Simulation summary

beta-Si$_3$N$_4$ (space group P6$_3$/m, No. 176), defect pair of a titanium dopant on a silicon site and hydrogen at an interstitial site, charge 0, spin 1/2, about Cs symmetry, nucleus: Si with 4 N at 1.73 to 1.74 Å, 4.64 Å from the atom with the most spin | PBEsol on HSE06 geometries | integrated spin magnetization in the atom's Voronoi volume 0.003 electrons
C (space group Fd$\bar{3}$m, No. 227), defect pair of substitutional oxygen and a lattice vacancy, charge -2, spin 1, about Cs symmetry, nucleus: C with 4 C at 1.54 to 1.55 Å, 2.43 Å from the atom with the most spin, mean of 2 alike | r²SCAN on HSE06 geometries | integrated spin magnetization in the atom's Voronoi volume 0.032 electrons
alpha-quartz SiO2 (space group P3221), Ga on Si's site, charge 0, spin 1/2, about C1 symmetry, nucleus: Si with 4 O at 1.59 to 1.69 Å, 1.69 Å from the atom with the most spin | HSE06 (remark: HSE06, which gave the structure, may spread the hole too far) | integrated spin magnetization in the atom's Voronoi volume -0.010 electrons | site-projected net spin of s character (PAW sphere) -0.004 electrons | local p-channel spin population (PAW-sphere projection) -0.010 electrons | d-orbital spin population in the atom's PAW sphere -0.001 electrons
monoclinic HfO$_2$ (space group P2$_1$/c, No. 14), defect pair of a fluorine dopant on an oxygen site and a nitrogen dopant on an oxygen site, charge -1, spin 1/2, on the O site with 4 Hf at a mean 2.20 Å and the O site with 3 Hf at a mean 2.08 Å, about C1 symmetry, nucleus: Hf with 7 O at 2.05 to 2.23 Å, 3.38 Å from the atom with the most spin | HSE06 | integrated spin magnetization in the atom's Voronoi volume 0.029 electrons | site-projected net spin of s character (PAW sphere) 0.001 electrons | d-orbital spin population in the atom's PAW sphere 0.028 electrons
Si, substitutional palladium, charge -1, spin 1/2, about C1 symmetry, nucleus: Si with 4 Si at 2.35 to 2.36 Å, 6.0 Å from the atom with the most spin | DD-PBE0 on HSE06 geometries (remark: not the lowest state that a search found; the ground state is unsure) | integrated spin magnetization in the atom's Voronoi volume 0.032 electrons
4H-SiC, defect pair of an oxygen dopant on a carbon site and a silicon vacancy, 4H polytype, charge -1, spin 1/2, on the hexagonal site of C and the quasi-cubic site of Si, about C1 symmetry, nucleus: Si with 4 C at 1.83 to 1.91 Å, 1.83 Å from the atom with the most spin | PBEsol on HSE06 geometries | integrated spin magnetization in the atom's Voronoi volume 0.007 electrons
Ge, defect pair of a lattice vacancy and a lattice vacancy, at the measured lattice, charge -3, spin 1/2, about C1 symmetry, nucleus: Ge with 3 Ge at 2.49 to 2.53 Å, 4.28 Å from the atom with the most spin | DD-PBE0 on HSE06 geometries (remark: probably depends on the cell's size; sensitive to the k-mesh) | integrated spin magnetization in the atom's Voronoi volume 0.023 electrons
wurtzite GaN (space group P63mc), interstitial Ti, charge +1, spin 3/2, about C3v symmetry, nucleus: Ti with 6 N at 2.18 to 2.38 Å and 6 Ga at 2.34 to 2.56 Å, part of the defect and with the most spin | r²SCAN on HSE06 geometries (remark: the ground state is unsure) | integrated spin magnetization in the atom's Voronoi volume 1.831 electrons
zinc blende Si$_{0.5}$Ge$_{0.5}$, defect pair of a boron dopant on a germanium site and hydrogen at an interstitial site, an ordered alloy, charge -1, spin 1/2, about C3v symmetry, nucleus: Si with 4 Ge at 2.39 to 2.41 Å, 3.71 Å from the atom with the most spin, mean of 3 alike | PBEsol on HSE06 geometries (remark: this charge is never the stable one; probably depends on the cell's size) | integrated spin magnetization in the atom's Voronoi volume 0.023 electrons
InP, interstitial phosphorus, charge 0, spin 1/2, about Cs symmetry, nucleus: P with 1 P at 2.13 Å and 3 In at 2.52 to 2.62 Å, 2.13 Å from the atom with the most spin | PBEsol on HSE06 geometries | integrated spin magnetization in the atom's Voronoi volume 0.189 electrons
Si2N2O (space group Cmc21), Zn on Si's site, charge 0, spin 1, about C1 symmetry, nucleus: Si with 1 O at 1.62 Å and 3 N at 1.71 to 1.74 Å, 1.74 Å from the atom with the most spin, mean of 2 alike | HSE06 | integrated spin magnetization in the atom's Voronoi volume 0.001 electrons | site-projected net spin of s character (PAW sphere) -0.003 electrons | local p-channel spin population (PAW-sphere projection) -0.007 electrons | d-orbital spin population in the atom's PAW sphere 0.004 electrons
bixbyite In$_2$O$_3$, iron dopant on an indium site, charge 0, spin 5/2, on the In site with 6 O at a mean 2.19 Å, about C2 symmetry, nucleus: Fe with 6 O at 2.02 to 2.16 Å, part of the defect and with the most spin | HSE06 | integrated spin magnetization in the atom's Voronoi volume 4.315 electrons | site-projected net spin of s character (PAW sphere) 0.013 electrons | local p-channel spin population (PAW-sphere projection) 0.021 electrons | d-orbital spin population in the atom's PAW sphere 4.227 electrons
zinc-blende GaAs (space group F-43m), P on Ga's site, charge +1, spin 1/2, about C3v symmetry, nucleus: P with 4 As at 2.42 to 2.46 Å, part of the defect, 2.46 Å from the atom with the most spin | HSE06 | integrated spin magnetization in the atom's Voronoi volume 0.084 electrons | site-projected net spin of s character (PAW sphere) 0.128 electrons | local p-channel spin population (PAW-sphere projection) -0.024 electrons | d-orbital spin population in the atom's PAW sphere 0.001 electrons